Computed values

crystal  symmetry  system  theory  result
Sc2Ba3P4  No. 166  -  DFT-r2SCAN  density 3.43 g/cm³; energy above competing phases 315 meV/atom; cohesive energy 4.22 eV/atom; states at Fermi level 0.60 per eV per atom
Fe2W Laves phase  -  -  DFT-r2SCAN  volume 12.9 Å³ per atom
MoScN2  No. 115  -  DFT-r2SCAN  net moment 0.00 μB per atom
AlOsO4  Cmmm  -  DFT-r2SCAN  volume 9.9 Å³ per atom
FeMnZr  No. 38  -  DFT-r2SCAN  net moment 0.97 μB per atom
ScTa2CoOs4B2  P4/mbm  -  DFT-r2SCAN  theoretical band gap 0.00 eV
FeAgRbF6  No. 119  -  DFT-HSE06  theoretical band gap 2.65 eV
Sc2CaSi2  No. 127  -  DFT-r2SCAN  energy of formation -0.65 eV per atom
Sr3VO5  I4/mcm  -  DFT-HSE06  volume 14.1 Å³ per atom
ZrAg4As3  P21/m  -  r2SCAN+rVV10  net moment 0.00 μB per atom
MoAlO3  No. 148  -  DFT-r2SCAN  bulk modulus 229 GPa
RuSb2O6  No. 136  -  DFT-r2SCAN  energy of formation -1.31 eV per atom
ZnFe2S4  I-42m  -  DFT-r2SCAN  theoretical least direct gap 1.35 eV
SnFe9  No. 123  double counting: fixed, bands: pbesol, kelvin: 600  PBEsol+DMFT at 600 K with a fixed double counting  magnetic ions' share of the states at the poorer edge of the gap by DMFT, taken as 0 if there is no gap or a wide band sets it 0.00 %; mean lasting moment of the Fe atoms by DMFT 1.86 μB
L-antimony(III) oxyfluoride  -  -  DFT-r2SCAN  theoretical band gap 3.61 eV
W3MgCN4  No. 160  -  DFT-r2SCAN  volume 9.8 Å³ per atom
Mo5Si2  No. 141  -  DFT-r2SCAN  volume 14.4 Å³ per atom
CoPd5CuGaS2  I-4m2  -  DFT-r2SCAN  density 8.93 g/cm³; energy above competing phases 158 meV/atom; cohesive energy 4.06 eV/atom; states at Fermi level 0.26 per eV per atom
K3AsSe2S2  Pnma  (001) surface  DFT-r2SCAN  surface energy 0.22 J/m²
HfSc2MgSe6  No. 146  non-spin-polarized  r2SCAN+rVV10  volume 24.1 Å³ per atom
Mg4In2O8  No. 8  -  DFT-r2SCAN  density 4.90 g/cm³; energy above competing phases 122 meV/atom; cohesive energy 4.69 eV/atom
Ni2Be3B  P63/mmc  double counting: fixed, kelvin: 600  PBEsol+DMFT at 600 K with a fixed double counting  magnetic ions' share of the states at the poorer edge of the gap by DMFT, taken as 0 if there is no gap or a wide band sets it 0.00 %
BiBaSbSe2  No. 6  -  DFT-r2SCAN  net moment 0.00 μB per atom
Au36Cs35  No. 187  -  DFT-r2SCAN  energy of formation -0.35 eV per atom